Calculated properties

| Formula | System | Functional | Remark | Base-10 logarithm of the per-site net rate in s⁻¹ at 150 °C, assuming no competing reactions | Base-10 logarithm of the per-site net rate in s⁻¹ at 250 °C, assuming no competing reactions | Base-10 logarithm of the per-site net rate in s⁻¹ at 350 °C, assuming no competing reactions |
|---|---|---|---|---|---|---|
| amorphous SiO₂ with 4.1×10¹⁴ OH/cm² | reaction [C4H11O2Si]* + Ru(tmm)(CO)3 → [C4H11O2Si]Ru(tmm)(CO)2* + CO (Ru(tmm)(CO)3 = tricarbonyl(trimethylenemethane)ruthenium) at a full inhibitor layer of butyltrihydroxysilane (bound by Si(nBu)(OH)3 + H* → SiC4H11O2* + H2O; 2.8 per nm²), less one molecule per cell,, 1.45 nm² slab cell, gas phase at 10 Pa | transition-state theory on HSE06-D3(BJ)//r2SCAN+rVV10 | not checked against measurements; from a constrained structure, not a true saddle; one patch of a glass that a learned potential made; the slab has a lower form; with estimated vibrations | -17.1 | -14.2 | -12.2 |
| a-Si₃N₄ with 4.3 NH₂/nm² and 4.3 NH/nm² | reaction [C5H9O2]* + HfCp(NMe2)3 → NMe2* + [C5H9O2]Hf(C5H5)(NMe2)2 (HfCp(NMe2)3 = (cyclopentadienyl)tris(dimethylamido)hafnium) at a full inhibitor layer of pivalic acid (bound by tBuCOOH + NH2* → C5H9O2* + NH3; 3.4 per nm²), 1.16 nm² slab cell, gas phase at 10 Pa | transition-state theory on HSE06-D3(BJ)//r2SCAN+rVV10 | not checked against measurements; from a constrained structure, not a true saddle; its edge-sharing tetrahedra may be unusually reactive; one patch of a glass that a learned potential made; other bonds change too; the final products' energy is unknown; the slab has a lower form; with estimated vibrations | -78.6 | -64.4 | -54.7 |